Computed values

rhombohedral CdGaPS in R3m, O dopant on a P site, at the defect's most favorable μ limit by r2SCAN with HSE06 band edges => E_form at the VBM (q = +1) 0.89 eV, E_form at the VBM (q = 0) 2.64 eV, E_form at the VBM (q = -1) 3.87 eV, E_form at the VBM (q = -2) 6.99 eV
orthorhombic Rb2AgNbS4 in Fddd, missing Ag atom, at the defect's most favorable μ limit by r2SCAN+rVV10 with HSE06 band edges => formation energy (E_F = E_g/2) 0.44 eV
monoclinic MnV2S6 in C2/m by r2SCAN+rVV10 => monolayer work function 5.92 eV, net magnetic moment of the monolayer 5.02 μB per formula unit, monolayer thickness between outermost atomic centers 3.00 angstrom, bulk interlayer spacing 5.85 angstrom, d_min (interlayer, atom to atom) 3.58 angstrom
rhombohedral BaMg3(CO3)4 in R32, Ba-on-Mg antisite by r2SCAN with HSE06 band edges (remark: further charges may be stable) => zero-phonon energy for electron capture at a centre of charge +1 5.45 eV, relaxation energy for electron capture in charge state +1 1.53 eV, mean energy of the phonons coupled to electron capture by a center of charge +1 93 meV, configuration-coordinate crossing-point barrier for electron capture by the +1 charge state 2.51 eV, photoluminescence peak energy for radiative recombination of a conduction-band electron with the defect in charge state +1 3.92 eV, emission linewidth at 300 K for electron capture by the +1 charge state 0.91 eV
beta-gallium oxide, Fe-Be pair (Fe_{Ga}–Be_{Ga}) by HSE06 => defect magnetic moment μ in the q = +1 state 3 Bohr magnetons, defect magnetic moment μ in the q = 0 state 4 Bohr magnetons, defect magnetic moment μ in the q = -1 state 5 Bohr magnetons, defect magnetic moment μ in the q = -2 state 4 Bohr magnetons
In3GaO6 in R-3, Ga on In's site by r2SCAN with HSE06 band edges => (+/0) CTL above the VBM 0.72 eV, (+/0) CTL below the CBM 2.28 eV
orthorhombic KSc2F7 in Cmmm, Zr dopant on a Sc site by r2SCAN with HSE06 band edges => N_unpaired (q = +1) 0.00, N_unpaired (q = 0) 1
monoclinic Ba2Cu2HfSe5(10-1) slab in C2/m, outermost layer Cu, subsurface Se, from the bulk band edges by HSE06 => VBM depth below vacuum 5.05 eV